{"compound": "zinc blende SiC", "system": "Cu interstitial, [defect] = 1×10²⁰ cm⁻³, q = +1, ignoring scattering from mobile carriers", "method": "HSE06 (partly with r2SCAN force constants) + T-matrix and Boltzmann transport", "remark": "the same calculation in r2SCAN missed its lab check on dopants that give free carriers; the defect's scattering is probably a little low", "mean defect-induced phonon scattering rate at 2 THz [ns⁻¹]": 0.58, "mean defect-induced phonon scattering rate at 3 THz [ns⁻¹]": 5.4, "mean defect-induced phonon scattering rate at 4 THz [ns⁻¹]": 59, "mean defect-induced phonon scattering rate at 6 THz [ns⁻¹]": 140, "mean defect-induced phonon scattering rate at 8 THz [ns⁻¹]": 67, "mean defect-induced phonon scattering rate at 12 THz [ns⁻¹]": 79}
{"compound": "amorphous InGaZnO4 (cooled at 3 K/ps)", "system": "Zn atom (bonded to 4 O at 1.94 to 2.08 Å), defect-free, quenched sample 7", "method": "r2SCAN with semicore states", "remark": "such values missed their lab check; a learned potential made the glass", "zinc-67 quadrupolar coupling C_Q [MHz]": 24.1}
{"compound": "amorphous SiO2 of low density", "system": "one NH3 molecule, at one cell's bottleneck, in a ring of 9 Si and 9 O atoms, centred 2.58 Å from the nearest atom of the undisturbed glass, closest contact H to O 2.24 Å", "method": "rev-vdW-DF2 on r2SCAN+rVV10 geometries", "remark": "not checked against measurements; the glass is a bond-switching model", "E_a for permeation (highest transition state on the easiest route through the glass vs. the free gas) [eV]": -0.09, "energy barrier for diffusion along the easiest path through the glass (highest point minus lowest-energy site) [eV]": 0.64}
{"compound": "gas-phase dissociative ionization e⁻ + WCp(NO) → W(NO) + Cp⁺ + 2 e⁻", "method": "ωB97M-V//ωB97X-D3(BJ)", "remark": "not checked against measurements; a ground state's spin is unsure; spin-contaminated", "thermochemical threshold at 0 K [eV]": 12.67}
{"compound": "Cu", "space_group": "Fm-3m", "system": "free-standing 2.28 nm thick (110) film, 18 atomic layers", "method": "r²SCAN", "remark": "this method missed its lab check on elements' work functions", "Φ [eV]": 4.39}
{"compound": "α-Al₂O₃", "space_group": "R3̄c", "system": "Ni interstitial, most stable geometry for each charge state", "method": "HSE", "remark": "the supercell may bias an open shell's anisotropy; not checked against measurements", "ε(+2/+1) − E_VBM at ΔV/V = -1.5% (hydrostatic) [eV]": 4.454, "ε(+2/+1) − E_VBM at ΔV/V = +1.5% (hydrostatic) [eV]": 4.498, "thermodynamic transition level ε(+2/+1) relative to the valence band maximum under -2% biaxial strain in the (001) plane [eV]": 4.477, "thermodynamic transition level ε(+2/+1) relative to the valence band maximum under +2% biaxial strain in the (001) plane [eV]": 4.229, "Fermi level above E_V at which the stable charge state changes between +2 and +1, for the lowest-energy defect orientation at -1% strain under uniaxial stress along [100] [eV]": 4.461, "Fermi level above E_V at which the stable charge state changes between +2 and +1, for the lowest-energy defect orientation at +1% strain under uniaxial stress along [100] [eV]": 4.408}
{"compound": "5-layer stack of WSe2 in AbA CaC BcB AbA BaB stacking", "system": "stacking notation starts at the bottom, capitals mark anions", "method": "r2SCAN+rVV10", "interlayer spacing between layers 1 and 2 from the bottom (nearest atomic planes) [Å]": 3.280, "interlayer spacing between layers 2 and 3 from the bottom (nearest atomic planes) [Å]": 3.271, "interlayer spacing between layers 3 and 4 from the bottom (nearest atomic planes) [Å]": 3.273, "interlayer spacing between layers 4 and 5 from the bottom (nearest atomic planes) [Å]": 3.267}
{"compound": "reaction of H₃O⁺(aq) with the SiCN model cluster Si(NH₂)₃-NHSi(CH₃)₃ that hydrolyzes the Si–N bond", "system": "3 additional explicit H₂O, etchant at 1 mol L⁻¹, associative reaction path", "method": "PBE0-D3(BJ)/SMD//B3LYP-D4", "remark": "this method missed its lab check; in ωB97M-V/SMD it lies below a neighboring minimum, so is no barrier from that side", "ΔG(TS4) vs. separated reactants (H transfer, 25 °C) [kJ/mol]": -50.5}
{"compound": "hydroxylated monoclinic HfO₂(1̄11) surface (2.3 terminal OH/nm², 2.3 bridging OH/nm²)", "system": "surface O atom (bonded to 3 Hf, and to W of the adsorbate; 1.1 Å below the adsorbate-free surface's top heavy atom) beside intact adsorbed WF6, surface coverage 0.76 nm⁻²", "method": "PBEsol ΔSCF on r2SCAN+rVV10 geometries", "remark": "its lab check passed, but had no case like this", "BE(O 1s) relative to E_vac of the surface prior to adsorption (single-line experimental calibration) [eV]": 536.11, "O 1s CLS relative to the substrate component [eV]": 0.76}
{"compound": "amorphous In-Zn-O with In:Zn = 1:3", "system": "O atom (bonded to 1 In and 3 Zn at 1.95 to 2.28 Å), quenched structure 4, no defects", "method": "r²SCAN", "remark": "such values missed their lab check; a learned potential made the glass", "electric quadrupole coupling constant C_Q of the O-17 nucleus [MHz]": 3.26, "electric field gradient asymmetry parameter": 0.79}
{"compound": "cubic AlAs", "system": "Al-site Pd", "method": "DD-RSH-CAM", "minimum Pd–As interatomic distance in charge state +1 [Å]": 2.42, "Pd displacement from the ideal lattice site, charge state +1 [Å]": 0.24, "minimum Pd–As interatomic distance in charge state 0 [Å]": 2.45, "Pd displacement from the ideal lattice site, charge state 0 [Å]": 0.11, "minimum Pd–As interatomic distance in charge state -1 [Å]": 2.44, "Pd displacement from the ideal lattice site, charge state -1 [Å]": 0.19}
{"compound": "bare TiSi₂ (001) substrate (C54 phase)", "system": "C atom (bonded to 3 H and O) of intact adsorbed MeOH, surface coverage 0.64 nm⁻²", "method": "PBEsol ΔSCF on r2SCAN+rVV10 geometries", "remark": "its lab check passed, but had no case like this; the thin slab distorts; the surface is metastable, as it has a lower form", "C 1s BE (vs. E_F, one-point calibration to experiment) [eV]": 287.20}
{"compound": "a-Ga₂O₃", "system": "H atom (neighbours Ga at 1.62 Å (which has 4 O), Ga at 1.83 Å (4 O); nearest O at 2.58 and 2.58 Å) at an O vacancy holding two H (charge 0; as two H on metals; the missing O was bonded to 3 Ga; nearest metals Ga at 1.8 Å, Ga at 1.8 Å, Ga at 2.5 Å, Ga at 3.1 Å and Ga at 3.5 Å)", "method": "LAK on r2SCAN geometries", "remark": "such values missed their lab check, which had only other elements; a learned potential made the glass", "NQCC C_Q for ²H [MHz]": 0.090, "electric field gradient asymmetry parameter": 0.15}
{"compound": "the gas-phase ion-pair formation e⁻ + Ta(OH) → Ta⁺ + OH⁻ + e⁻", "method": "CCSD(T)//ωB97X-D3(BJ)", "remark": "not checked against measurements; spin-contaminated; an atom's spin-orbit lowering may be too small", "thermochemical threshold at 0 K [eV]": 10.65}
{"compound": "an isolated pair of neutral C and Mg atoms", "system": "lowest electronic state found, spin-unrestricted", "method": "scalar-relativistic MP2", "remark": "unlike r2SCAN's", "net unpaired electron count at an internuclear distance of 1.1 Å": 0.00}
{"compound": "regular C-C bond near the interface of SiO₂ with the (0001) and (000-1) faces of 4H-SiC (model 4)", "system": "1.1 Å into the 4H-SiC from interface 1, the Si face, (0001), of 4H-SiC against SiO2, total charge 0, reaction: C-C + H2 → C-H + H-C", "method": "HSE06 + transition-state theory with a kT/h prefactor", "remark": "one path at one site in one model; not checked against measurements", "log10 of the ZPE-corrected forward rate constant in s⁻¹ at 125 °C": -30.6, "log10 of the ZPE-corrected forward rate constant in s⁻¹ at 400 °C": -12.6, "log10 of the backward rate constant in s⁻¹, including ZPE correction, at 125 °C": -31.7, "log10 of the backward rate constant in s⁻¹, including ZPE correction, at 400 °C": -13.2}
{"compound": "the gas-phase ion-pair formation e⁻ + CHF2Cl → CHF2⁺ + Cl⁻ + e⁻", "method": "PBE0-D3(BJ)//ωB97X-D3(BJ)", "remark": "not checked against measurements", "thermochemical threshold at 0 K [eV]": 8.87}
{"compound": "the gas-phase protolysis Cu(Me-amd) + HCOOH → Cu(HCOO) + HMe-amd", "system": "HMe-amd: N,N'-dimethylacetamidine, Me-amd: N,N'-dimethylacetamidinate", "method": "PBE0-D3(BJ)//ωB97X-D3(BJ)", "remark": "the same calculation in ωB97M-V missed its lab check on transition metals' reaction enthalpies", "H(products) − H(reactants) at 298 K [kJ/mol]": -29.5}
{"compound": "layered hexagonal (held flat) Al0.75Sc0.25N with B on 8.33% of the cation sites", "system": "clamped to the wurtzite phase's (0001) plane at -1% biaxial strain, one quasi-random Al32Sc12B4N48 cell", "method": "r2SCAN+rVV10", "mean Al charge state from Bader partitioning, positive for electron loss [e]": 2.51, "mean B charge state from Bader partitioning, positive for electron loss [e]": 2.28, "mean Sc charge state from Bader partitioning, positive for electron loss [e]": 1.86, "mean N charge state from Bader partitioning, positive for electron loss [e]": -2.33}
{"compound": "anatase TiO2 with 2 Ga for Ti and 1 W for Ti in 8 formula units", "system": "lowest arrangement found, stress-free, space group Cm, the ideal anatase cell's axes a ≤ b", "method": "LDA", "remark": "not checked against measurements", "a-axis length [Å]": 3.731, "lattice constant b [Å]": 3.749, "unit cell parameter c [Å]": 9.609, "formula unit volume V_fu [Å3]": 33.60, "max(abs(α − 90°), abs(β − 90°), abs(γ − 90°)) [°]": 0.2}
{"compound": "charge-compensated Yb-doped tetragonal HfO₂ (P42/nmc) with Yb on 6.25% of cation sites and vacancies on 1.56% of O sites", "system": "σ = 0, single SQS configuration, Hf₃₀Yb₂O₆₃", "method": "r2SCAN+rVV10", "remark": "this method missed its lab check; functionals disagree widely", "tr(ε^S)/3 (static, relative)": 56.6, "lowest principal static dielectric constant at constant strain": 19.5, "intermediate principal value of the clamped static dielectric tensor": 72.1, "largest principal static dielectric constant at fixed strain": 78.3}
{"compound": "HfO₂/Si(001)", "system": "O atom (bonded to 4 Hf at 2.07 to 2.42 Å; 4.0 Å from the defect's centre; 2.9 Å into the amorphous HfO2 from the interface) at a Si dangling bond (backed by three Si) with Sb in place of the Si (charge 0; 0.3 Å into the Si from the interface) in a stack", "method": "HSE06 ΔSCF", "remark": "atoms' shifts narrowly missed their lab check; one small model of the interface", "O 1s core-level shift relative to the same atom in the defect-free structure [eV]": -0.08}
{"compound": "gas-phase dissociative ionization e⁻ + GeHMe3 → GeHMe2 + CH3⁺ + 2 e⁻", "method": "ωB97M-V//ωB97X-D3(BJ)", "remark": "not checked against measurements", "thermochemical threshold at 0 K [eV]": 13.13}
{"compound": "β-Si3N4", "space_group": "P63/m", "system": "O on N's site, charge -2, spin 1/2, on the N site with 3 Si at a mean 1.74 Å, about C1 symmetry, nucleus: N with 3 Si at 1.73 to 1.78 Å, 1.78 Å from the atom with the most spin", "method": "HSE", "remark": "this charge is never the stable one", "¹⁴N principal hyperfine coupling constant (smallest in magnitude) [MHz]": 40.0, "¹⁴N principal hyperfine coupling constant (middle by magnitude) [MHz]": 40.4, "A(¹⁴N) principal value (largest in magnitude) [MHz]": 46.3, "core contribution to A_iso(¹⁴N) [MHz]": -1.05}